First-principles data

Crystal, Case, Functional, Remark, Result
the reaction Hf(NH2)Br2* → Hf(HBr)(NH)Br* on Hf/N-terminated HfN(100), -, rev-vdW-DF2, this method puts whole depositions too far uphill, reaction energy (each species adsorbed separately) 2.23 eV
"AlH2I* → AlH2* + I*, Al/Cu-terminated η2-CuAl(001), axes b < c < a", -, RPBE//rev-vdW-DF2, this method puts whole depositions too far uphill, reaction energy (each species adsorbed separately) 0.08 eV
reaction HBr* → Br* + H* on Sc/Si-terminated ScSi(010) (axes c < a < b), -, RPBE//rev-vdW-DF2, not checked against measurements, reaction energy (each species adsorbed separately) -2.63 eV
bond-breaking step that turns adsorbed SiCl3CH2CHCH2 into adsorbed SiCl2CH2CHCH2 plus chlorine adatom on Co/Si-terminated CoSi2(110), -, RPBE//rev-vdW-DF2, not checked against measurements, reaction energy (each species adsorbed separately) -0.68 eV
N2H4 decomposition (N2H4* → 2 NH2*) on Rh(111) predosed with 1.9 EtCp per nm², 1.57 nm² cell, r²SCAN+rVV10//rev-vdW-DF2, not checked against measurements; the slab's lower magnetic state isn't used, reaction energy (each species adsorbed separately) -1.46 eV
*BH3 → *BH2 + *H on Ru(10-15) predosed with boron to 11.8 atoms nm⁻², 1.35 nm² cell, RPBE//rev-vdW-DF2, not checked against measurements, reaction energy (each species adsorbed separately) -0.13 eV
elementary step *ZnF → *Zn + *F on Pt(111), -, rev-vdW-DF2, this method puts whole depositions too far uphill, reaction energy (each species adsorbed separately) 1.16 eV
reaction TiCpCl3* → TiCpCl2* + Cl* on Si/Ti-terminated C54-TiSi2(131) (axes a < b < c), -, RPBE//rev-vdW-DF2, this method puts whole depositions too far uphill, reaction energy (each species adsorbed separately) -1.76 eV
splitting of surface-bound HCHO into surface-bound HCO and H on the iridium (111) surface already carrying 1.9 cyclopentadienyl ligands per square nanometer, 1.61 nm² cell, r²SCAN+rVV10//rev-vdW-DF2, not checked against measurements; the layer has a lower arrangement that the search missed, reaction energy (each species adsorbed separately) -0.67 eV
reaction Ta(N(CH3)2)5(NH2)* + H* → Ta(N(CH3)2)4(NH2)* + HN(CH3)2* on N-terminated ε-TaN(10-11), -, r²SCAN+rVV10//rev-vdW-DF2, this method puts whole depositions too far uphill, reaction energy (each species adsorbed separately) -1.64 eV
decomposition of adsorbed CHNH2 to adsorbed NH2 and adsorbed CH on Si/Ti-terminated Ti5Si3(0001), -, optB88-vdW//rev-vdW-DF2, not checked against measurements; the program warned about an electronic state, reaction energy (each species adsorbed separately) -1.11 eV
reaction Si2H6* → SiH3SiH2* + H* on Ni-terminated δ-Ni2Si(100) (axes b < a < c) precovered with 2.9 CH2CHCH2 per nm², 1.05 nm² cell, optB88-vdW//rev-vdW-DF2, "not checked against measurements; the layer rearranges into a higher form than its reference, and a lower one may exist; it may split as it lands; an adsorbate has partly split", reaction energy (each species adsorbed separately) -0.20 eV
the reaction Al(CH3CH(CH2)CH3)2Br* → Al(CH3CH(CH2)CH3)2* + Br* on Al-terminated D023-ZrAl3(110), -, rev-vdW-DF2, this method puts whole depositions too far uphill, reaction energy (each species adsorbed separately) -0.14 eV
reaction Cu(CH3CH(CH2)CH3)* → Cu(CH3C(CH2)CH3)* + H* on Al/Cu-terminated θ-CuAl2(101), -, optB88-vdW//rev-vdW-DF2, this method puts whole depositions too far uphill; a bond is so stretched that an adsorbate may be little more than its pieces, reaction energy (each species adsorbed separately) 0.13 eV
surface reaction CH3CH2OH_ads → CH3CH2O_ads + H_ads on Mo(110) with 4.5 × 10¹⁴ cm⁻² of preadsorbed N(CH3)2, 1.12 nm² cell, r²SCAN+rVV10//rev-vdW-DF2, "not checked against measurements; the layer rearranges into a higher form than its reference, and a lower one may exist", reaction energy (each species adsorbed separately) -1.84 eV
reaction dmap* → CH3N(CH3)CH2C(CH3)O* + H* on Al/Ni-terminated NiAl(110) precovered with 6.4 O per nm², "0.94 nm² cell, dmap: 1-dimethylamino-2-propoxide", RPBE//rev-vdW-DF2, "not checked against measurements; the surface itself rearranges; the layer rearranges into a higher form than its reference, and a lower one may exist; the search may have missed a lower arrangement of the layer", reaction energy (each species adsorbed separately) 0.99 eV
H transfer to the surface (SiH2I2* → SiHI2* + H*) on the Si-terminated Mo3Si(110) slab with a preadsorbed I layer of 5.9 atoms nm⁻², 1.35 nm² cell, RPBE//rev-vdW-DF2, "not checked against measurements; the layer rearranges into a higher form than its reference, and a lower one may exist", reaction energy (each species adsorbed separately) 1.79 eV
"hydrogenated amorphous silicon carbide (a-SiC:H, 42 at.% H, Si40C44H60 cell)", "reaction Si-Si + CH3OH → Si-OCH3 + H-Si of one molecule with one Si-Si bond, at one 2.38 Å bond picked as typical, with the attacked Si bonded to 3 C and 1 Si, and the leaving Si to 3 C and 1 Si at angles of 97°, 109° and 115° to the bond", rev-vdW-DF2 on r²SCAN+rVV10 geometries, the same calculation in r2SCAN+rVV10 missed its lab check on reaction energies; the glass is a bond-switching model; other bonds change too, "reaction energy (from the free gas and the empty glass, negative if favourable) 0.93 eV"
decomposition of adsorbed CH2C(CH)CH to adsorbed CH2CCH and adsorbed CH on Al/Ru-terminated RuAl(110), -, RPBE//rev-vdW-DF2, not checked against measurements, reaction energy (each species adsorbed separately) -0.78 eV
(100)-oriented MgO with a clean surface, "ligand transfer O* + SOBr2 → O-SOBr* + Br*, which hands Br to a top Mg atom (originally bonded to 5 O), 1.41 nm² cell", r²SCAN+rVV10, not checked against measurements; the ligand ends on another atom, reaction energy (from the separated reactants to the product) -1.44 eV
clean Si(001)-2×1 with rebonded SB steps, "reaction C2H2(g) → C2H2* (addition to dangling bonds; one C atom bonds to each site) at two neighbouring rebonded atoms at a step's foot (bare Si and bare Si), 4.73 nm² cell", rev-vdW-DF2//r²SCAN+rVV10, "not checked against measurements; a structure isn't fully relaxed; its electronic state is in doubt; the steps were kept buckled, though a level form with spins is lower in some methods", reaction energy (from the separated reactants to the product) -2.98 eV
"hydroxylated bixbyite Y2O3(111), with 3.1 bridging OH per nm²", "etch step *Y + *OH + HF(g) + HF(g) → *Y-F + HF(g) + H2O(g) (HF turning OH into H2O, with a second HF as the proton's relay), 1.94 nm² cell", RPBE//r²SCAN+rVV10, not checked against measurements, reaction energy (from the separated reactants to the separated products) -0.69 eV
the reaction SiCl3OCH3* → SiCl2OCH3* + Cl* on Si-terminated ZrSi2(021) (axes c < a < b), -, RPBE//rev-vdW-DF2, "not checked against measurements; an adsorbed state has a lower form, perhaps behind a barrier", reaction energy (each species adsorbed separately) -1.23 eV
NH2* + O* → NH* + OH* on the Si-terminated HfSi(210) surface (b < c < a), -, optB88-vdW//rev-vdW-DF2, not checked against measurements, reaction energy (each species adsorbed separately) 0.23 eV
α-AlF3(01-12) with a single AlF3 ad-unit, "ligand transfer F* + Si(CH3)3(NMe2) → NMe2* + SiF(CH3)3, which hands NMe2 to the added Al atom (originally bonded to 5 F), 1.92 nm² cell", RPBE//r²SCAN+rVV10, not checked against measurements; the product has a lower form, reaction energy (from the separated reactants to the separated products) 0.54 eV; desorption energy of the gaseous product 0.33 eV
WBr* → W* + Br* on Si-terminated tetragonal WSi2(112) with 14.5 Si/nm² precoverage, 1.24 nm² cell, r²SCAN+rVV10//rev-vdW-DF2, this method puts whole depositions too far uphill; the surface itself rearranges; the layer rearranges into a lower form than its reference; an adsorbed state may be short-lived; the search may have missed a lower arrangement of the layer, reaction energy (each species adsorbed separately) -0.18 eV
splitting of adsorbed MoOBr into adsorbed MoBr and one oxygen adatom on the silicon-terminated (10-11) plane of hexagonal MoSi2, -, optB88-vdW//rev-vdW-DF2, this method puts whole depositions too far uphill, reaction energy (each species adsorbed separately) 0.09 eV
"SiO2(101) (α-cristobalite, 4.9 single silanols/nm²)", "reaction Sn-O-H* + Ti(OMe)4 → Sn-O-Ti(OMe)3* + MeOH (next cycle's ligand exchange; following O-H* + SnCl4 → O-SnCl3* + HCl and then O-SnCl3* + H2O → O-SnCl2(OH)* + HCl and then O-SnCl2(OH)* + H2O → O-SnCl(OH)2* + HCl and then O-SnCl(OH)2* + H2O → O-Sn(OH)3* + HCl; the grafted Sn is bonded to one O and one OH of the surface), 1.63 nm² cell", HSE06-D3(BJ)//r²SCAN+rVV10, not checked against measurements; other bonds change too; the starting surface has a lower form, "reaction energy (from the separated reactants to the separated products) -0.40 eV; reaction energy (from the separated reactants to the adsorbed products, before desorption) -1.36 eV; desorption energy of the gaseous product 0.96 eV"
amorphous-phase MgSiO3, "reaction Mg-O + HCl → Mg-Cl + H-O of one molecule with one Mg-O bond, at one 2.1 Å bond picked as typical, with the attacked Mg bonded to 5 O, and the leaving O to 1 Si and 3 Mg at angles of 89°, 94° and 141° to the bond", r²SCAN+rVV10, this method missed its lab check on reaction energies; a learned potential made the glass; other bonds change too; the search is unsure in glasses with a metal; the molecule falls apart with no barrier; includes a settling of the glass itself, "reaction energy (from the free gas and the empty glass, negative if favourable) -0.12 eV"
the reaction Ti(N(CH3)2)2(NH3)Cl2* → Ti(N(CH3)2)2(NH3)Cl* + Cl* on N/Ti-terminated TiN(100), -, RPBE//rev-vdW-DF2, this method puts whole depositions too far uphill, reaction energy (each species adsorbed separately) 0.66 eV
"AlN (0001) growth surface, 2×2, with N adatoms and H surface coverage", "reaction GeH4(g) + H* → GeH3* + H2(g) (exchange with a surface group; the molecule's H atom bonds to the surface group's H atom, and the rest of the molecule stays on the surface) at a surface N adatom, 1.00 nm² cell", rev-vdW-DF2//r²SCAN+rVV10, not checked against measurements; other bonds change too; the product isn't quite the equation's, reaction energy (from the separated reactants to the separated products) 2.22 eV; desorption energy of the gaseous product 0.09 eV
LaF3 surface with (0001) orientation, "ligand transfer F* + SiHCl(CH3)2 → H* + SiFCl(CH3)2, which hands H to a top La atom (originally bonded to 9 F), 1.33 nm² cell", HSE06-D3(BJ)//r²SCAN+rVV10, not checked against measurements; a ligand lies under the surface in that form, "reaction energy (from the separated reactants to the separated products, in the surface's lowest form found) 0.73 eV"